Crystal & Space group & Functional & Remark & top zone-centre optical mode [cm⁻¹] \\
\hline
CdTi$_{2}$ & I4/mmm, no. 139 & PET-OMAD-S (machine-learned potential) & without LO-TO splitting & 286 \\